Simulation summary

HSE run on NH4Na2Tl3Be2InAlF14 (P1, #1) finished: theoretical band-gap energy = 4.88 eV
HSE run on Tb4Ga2O9 (P21/c) (remark: 4f levels left out) finished: theoretical band-gap energy = 5.14 eV
r2SCAN+rVV10 run on ScInSe2 (R-3m, #166) finished: theoretical band-gap energy = 0.24 eV
HSE run on Pt16Sn16S15 (P1, #1) finished: theoretical band-gap energy = 0.79 eV